DFT results

ordered Ge0.25Si0.75 (P-4m2) by r2SCAN → mean longitudinal polar phonon 33 meV
Ca2ZnSb2 (Cmc2_1) by r2SCAN+rVV10 and r2SCAN → mean longitudinal polar phonon 23 meV